formula & symmetry & case & theory & remark & result \\
\hline
delafossite CuGaO2 & R-3m & - & ensemble Monte Carlo (on r2SCAN's valleys corrected by HSE06) & with imaginary phonons left out & electron ⟨v⟩ over the first 50 nm travelled at F = 300 kV/cm 2.15 10⁷ cm/s; electron drift velocity v_d at E = 300 kV/cm 1.48 10⁷ cm/s \\
CaAl2O4 & Fd-3m & bands: hse06, direction: fastest, kelvin: 300, field: 300, length: 50 & ensemble Monte Carlo (on r2SCAN's valleys corrected by HSE06) & - & electron ⟨v⟩ over the first 50 nm travelled at F = 300 kV/cm 1.53 10⁷ cm/s; Monte Carlo electron mobility along the field 250 cm²/(V s) \\
LuAuO2 & R-3m & bands: r2scan, direction: fastest, kelvin: 300, field: 300, length: 50 & Monte Carlo on r2SCAN's valleys & - & electron ⟨v⟩ over the first 50 nm travelled at F = 300 kV/cm 1.10 10⁷ cm/s; Monte Carlo electron mobility along the field 86 cm²/(V s) \\
ordered Ga0.5Al0.5N & P3m1 & - & ensemble Monte Carlo (on r2SCAN's valleys corrected by HSE06) & - & electron ⟨v⟩ over the first 50 nm travelled at F = 300 kV/cm 2.84 10⁷ cm/s; electron drift velocity v_d at E = 300 kV/cm 2.83 10⁷ cm/s \\
Mg2ZnO3 & Cmc21 & - & ensemble Monte Carlo (on r2SCAN's valleys corrected by HSE06) & - & electron ⟨v⟩ over the first 50 nm travelled at F = 300 kV/cm 1.74 10⁷ cm/s; electron drift velocity v_d at E = 300 kV/cm 1.81 10⁷ cm/s \\
Ca3GaN3 & P63/m & - & ensemble Monte Carlo (on r2SCAN's valleys corrected by HSE06) & - & electron ⟨v⟩ over the first 50 nm travelled at F = 300 kV/cm 2.23 10⁷ cm/s; electron drift velocity v_d at E = 300 kV/cm 1.42 10⁷ cm/s \\
ZnIn2SnO6 & R3 & - & ensemble Monte Carlo (on r2SCAN's valleys corrected by HSE06) & - & electron ⟨v⟩ over the first 50 nm travelled at F = 300 kV/cm 2.72 10⁷ cm/s; electron drift velocity v_d at E = 300 kV/cm 2.76 10⁷ cm/s \\